Simulation summary

1. titanium niobium antimonide (Ti₂NbSb), film, in (110) orientation,, about 10 Å thick (on the ordered crystal's own axes), with Bi for the outermost Sb: WC density of states within about 0.2 eV of the Fermi level 0.934 states/eV per atom
2. Pt-Ni compound Pt₃Ni, film, in (100) orientation,, about 8 Å thick, with Co for the outermost Ni: GGA-PBEsol density of states within about 0.2 eV of the Fermi level 1.553 states/eV per atom, spin polarisation near the Fermi level -27.97 %, largest spin moment on one atom 2.088 μB
3. CoAg2Cu3 [P-3m1], (10-10) surface, 6.9 Å film: GGA-PBEsol density of states within about 0.2 eV of the Fermi level 0.608 states/eV per atom, spin polarisation near the Fermi level -47.54 %, largest spin moment on one atom 1.722 μB
4. tetragonal Mn-Fe-Pt-Ni compound Mn₄FePtNi₄ [P4/m, no. 83], (110) surface, 4.7 Å film: r²SCAN density of states within about 0.2 eV of the Fermi level 0.444 states/eV per atom, spin polarisation near the Fermi level -24.28 %, largest spin moment on one atom 4.166 μB
5. Mg-La-Al compound MgLa₃Al, film, in (001) orientation,, about 11 Å thick ({110} on the underlying tetragonal axes), with Lu for the outermost La: r²SCAN density of states within about 0.2 eV of the Fermi level 0.925 states/eV per atom
6. Ru₃PtGeSi₃, film, in (110) orientation,, about 11 Å thick, with Ga for the outermost Si: EV93 density of states within about 0.2 eV of the Fermi level 0.361 states/eV per atom
7. tetragonal Sr₂CuO₂ClBr [I4mm, no. 107], (100) surface, 5.9 Å film: GGA-PBEsol density of states within about 0.2 eV of the Fermi level 0.350 states/eV per atom
8. trigonal Au-Zn compound Au₂Zn₃ [P-3m1, no. 164], (11-20) surface, 8.6 Å film: r²SCAN (remark: doubtful) density of states within about 0.2 eV of the Fermi level 0.292 states/eV per atom
9. monoclinic Ag-Cu compound AgCu₉ [C2/m, no. 12], (100) surface, 8.1 Å film: GGA-PBEsol (remark: doubtful) density of states within about 0.2 eV of the Fermi level 0.374 states/eV per atom
10. tetragonal Ti-Pt-Pd-Au compound TiPtPdAu [I-4m2, no. 119]: r²SCAN+SOC density of states within about 0.2 eV of the Fermi level 0.380 states/eV per atom, mean Fermi velocity 4.864 10⁵ m/s
11. PdAg [P-6m2], (11-20) surface, 8.4 Å film: HSE (remark: doubtful) density of states within about 0.2 eV of the Fermi level 0.503 states/eV per atom
12. orthorhombic V-Ru-Ga compound V₂Ru₂Ga [Cmcm, no. 63]: HSE density of states within about 0.2 eV of the Fermi level 0.301 states/eV per atom
13. Ta-Mo compound Ta₄Mo, film, in (001) orientation,, about 8 Å thick ({100} on the underlying cubic axes), with Zr for the outermost Ta: LDA density of states within about 0.2 eV of the Fermi level 1.060 states/eV per atom
14. tetragonal Mg-Zn-Al compound MgZn₂Al₂ [I4/mmm, no. 139], (100) surface, 7.7 Å film: r²SCAN (remark: doubtful) density of states within about 0.2 eV of the Fermi level 0.369 states/eV per atom
15. cubic nickel arsenide (Ni₂As) [Fm-3m, no. 225], (111) surface, 12.5 Å film: HSEsol density of states within about 0.2 eV of the Fermi level 0.647 states/eV per atom
16. hexagonal magnesium scandium gold silicide (MgScAu₂Si₂) [P-6m2, no. 187], (11-20) surface, 4.2 Å film: HSEsol+SOC density of states within about 0.2 eV of the Fermi level 0.502 states/eV per atom
17. NiCu [R-3m], (10-11) surface, 4.3 Å film: GGA-PBEsol density of states within about 0.2 eV of the Fermi level 1.280 states/eV per atom, spin polarisation near the Fermi level -69.44 %, largest spin moment on one atom 0.552 μB
18. tetragonal La-Ag-Zn compound La₃Ag₂Zn [P4/mmm, no. 123], (110) surface, 7.9 Å film: HSE density of states within about 0.2 eV of the Fermi level 0.790 states/eV per atom
19. trigonal Cr-Mn compound Cr₂Mn [P-3m1, no. 164]: vdW-DF3-opt1 density of states within about 0.2 eV of the Fermi level 1.404 states/eV per atom, mean Fermi velocity 3.175 10⁵ m/s
20. tetragonal Ru-Pt compound Ru₃Pt₅ [P4/mmm, no. 123], (110) surface, 3.8 Å film: LDA (remark: doubtful) density of states within about 0.2 eV of the Fermi level 1.394 states/eV per atom
21. tetragonal barium ruthenium iridium germanide (BaRuIrGe₂) [I-4m2, no. 119], (100) surface, 12.8 Å film: HSE density of states within about 0.2 eV of the Fermi level 0.274 states/eV per atom
22. Ta6Al7, (10-11) film, about 13 Å thick, with Ge for the outermost Al: HISS density of states within about 0.2 eV of the Fermi level 0.438 states/eV per atom
23. trigonal La₃N₂S [P-3m1, no. 164], (11-20) surface, 3.8 Å film: optB88-vdW density of states within about 0.2 eV of the Fermi level 0.650 states/eV per atom
24. tetragonal lanthanum zinc silicide (LaZn₃Si) [I4mm, no. 107], (100) surface, 8.3 Å film: r²SCAN density of states within about 0.2 eV of the Fermi level 0.588 states/eV per atom